Compound, Symmetry, Method, Result
fcc niobium dihydride, -, PBEsol, intrinsic coherence length ξ_0 1438 nm; twice the first moment of the Eliashberg function α²F(ω) 1023 meV²; clean-limit London penetration depth 39 nm; electron-phonon-coupling-weighted log-average phonon energy 22.8 meV
monoclinic Sr2PdTiO6, C2/m, r2SCAN, mean atomic volume 12.0 Å3/atom
hexagonal Th3IrZn3Ga2, P-62m, PBEsol, resistivity of a square wire of width 8 nm at 300 K 102.8 μΩ cm
BiCH3Cl2, Cm, optB86b-vdW, net spin moment 0.00 μB per atom